| formula | symmetry | system | theory | result |
|---|---|---|---|---|
| Au(SeO3)Cl | P-1, #2 | Cl_i, atomic chemical potentials pinned by the products of host decomposition | r²SCAN+rVV10 with HSE06 band edges | formation energy with Fermi level at valence band top (charge +1) 0.03 eV; formation energy with Fermi level at valence band top (charge -1) 4.07 eV |
| cubic BaZrO3 | - | Nb_Zr | DD-RSH-CAM | transition level above valence band (+1/0) 4.45 eV; transition level below conduction band (+1/0) 1.37 eV; transition level above valence band (0/-1) 4.99 eV; transition level below conduction band (0/-1) 0.83 eV; transition level above valence band (-1/-2) 5.54 eV; transition level below conduction band (-1/-2) 0.28 eV |
| W0.267V0.733B | Cmcm, #63 | random-alloy phase | r2SCAN | formation energy -0.80 eV/atom |
| (10-10) LaF3 surface | P63cm, #185 | outermost layer F, subsurface LaF, F and LaF3 | r2SCAN | empty surface states below conduction bottom 0.27 eV; tensile surface stress averaged over directions 1.3 N/m |
| Hf3O3N2 | Cm, #8 | Mn_Hf, Wyckoff position 2a (0.73, 0, 0.88) | HSE06 | transition level above valence band (+2/+1) 0.08 eV; transition level below conduction band (+2/+1) 4.47 eV; transition level above valence band (+1/0) 0.90 eV; transition level below conduction band (+1/0) 3.64 eV; transition level above valence band (0/-1) 1.29 eV; transition level below conduction band (0/-1) 3.26 eV |
| BaCa2MgSi2O8 | P-3 | Si vacancy, in the growth that favours it most | r²SCAN with HSE06 band edges | formation energy with Fermi level at valence band top (charge -3) 14.01 eV; formation energy with Fermi level at valence band top (charge -4) 17.50 eV |
| (0001) Sr2BiIrO6 surface | R-3, #148 | outermost layer half a plane of Bi, subsurface Sr | r2SCAN | surface energy 0.64 J/m2 |
| BaSbO2Cl | Cmcm, #63 | Te_Sb | HSE06 | transition level above valence band (+1/0) 2.74 eV; transition level below conduction band (+1/0) 1.24 eV; transition level above valence band (0/-1) 2.75 eV; transition level below conduction band (0/-1) 1.23 eV; transition level above valence band (-1/-3) 3.28 eV; transition level below conduction band (-1/-3) 0.71 eV |
| Ba2NiPt | R3m, #160 | - | r²SCAN+rVV10 | formation energy -0.41 eV/atom |
| (100) ScPd2Zn2 surface | C2/m, #12 | outermost layer half a plane of Sc, subsurface Pd | r2SCAN | surface energy 1.42 J/m2 |
| Mo0.857W0.143Se2 | R3m | random alloy | HSE06 | computed band gap with spin-orbit coupling 1.38 eV; computed least direct gap 1.90 eV; computed gap bowing 0.03 eV; bowing with spin-orbit coupling -0.02 eV |
| (100) double perovskite Ba2NiMoO6 surface | - | outermost layer NiMoO4, subsurface O, from the bulk band edges | HSE06 | ionization energy 7.62 eV |